Calculated properties

TlCu2Mg3 (No. 123)
functional: DFT-HSE06
D(E) averaged from about 0.2 eV below to about 0.2 eV above E_F: 0.285 states/eV per atom

CuAg2Si (No. 123)
functional: sX-LDA
D(E) averaged from about 0.2 eV below to about 0.2 eV above E_F: 0.281 states/eV per atom
⟨v_F⟩: 10.37 10⁵ m/s

GaAgPd2 (No. 139)
functional: DFT-r2SCAN
D(E) averaged from about 0.2 eV below to about 0.2 eV above E_F: 0.241 states/eV per atom
⟨v_F⟩: 10.44 10⁵ m/s

In3Pd2 (No. 164), uniaxially strained by -1.2% along [0001]
functional: BLYP
D(E) averaged from about 0.2 eV below to about 0.2 eV above E_F: 0.313 states/eV per atom
total energy per atom referenced to zero strain: 0.900 meV atom⁻¹
tension-positive uniaxial stress: -0.942 GPa

AuPd2Zr (No. 139)
functional: DFT (LDA)
D(E) averaged from about 0.2 eV below to about 0.2 eV above E_F: 0.320 states/eV per atom
⟨v_F⟩: 6.012 10⁵ m/s

ScCaB4 (No. 191)
functional: BEEF-vdW
D(E) averaged from about 0.2 eV below to about 0.2 eV above E_F: 0.219 states/eV per atom

SnGa (No. 12)
functional: DFT-HSE06
remark: doubtful: it relaxed to a cell whose proportions differ from the given one's by over 8%
D(E) averaged from about 0.2 eV below to about 0.2 eV above E_F: 0.405 states/eV per atom
⟨v_F⟩: 14.62 10⁵ m/s

InB3Sb2As2 (Amm2), -3% biaxial strain in the (001) plane
functional: DFT-HSE06
D(E) averaged from about 0.2 eV below to about 0.2 eV above E_F: 0.152 states/eV per atom
total energy per atom referenced to zero strain: 18.58 meV atom⁻¹
direction-averaged in-plane stress σ_ip (positive for tension): -5.290 GPa

VFe3 (Pm-3m), +1% uniaxial strain along [111], other dimensions held
functional: DFT-PBEsol
remark: doubtful
D(E) averaged from about 0.2 eV below to about 0.2 eV above E_F: 0.956 states/eV per atom
⟨v_F⟩: 3.631 10⁵ m/s
spin polarization P close to the Fermi level: -35.51 %
largest single-site spin moment (m_max): 1.120 Bohr magnetons
total energy per atom referenced to zero strain: 1.542 meV atom⁻¹
tension-positive uniaxial stress: 4.539 GPa

Mg3Hf4Zr2 (P-1), at 4 GPa
functional: SG4
D(E) averaged from about 0.2 eV below to about 0.2 eV above E_F: 0.582 states/eV per atom

Sn3Si5 (No. 160), constrained to the Ge3Si5 lattice
functional: DFT-PBEsol
D(E) averaged from about 0.2 eV below to about 0.2 eV above E_F: 0.237 states/eV per atom

ZrHf2Se4Te2 (No. 156), at p = 2 GPa
functional: DFT-HSE06
D(E) averaged from about 0.2 eV below to about 0.2 eV above E_F: 0.108 states/eV per atom